Calculated properties

| formula | symmetry | functional | formation energy per atom [eV per atom] |
|---|---|---|---|
| ZrSnS2Se2 | P-3m1 | r2SCAN+D3(BJ) | -1.11 |